HfZrS₂Se₂ [Cm, No. 8]; optB88-vdW (remark: doubtful: it includes the strain energy of another functional's geometry); formation energy -1.59 eV per atom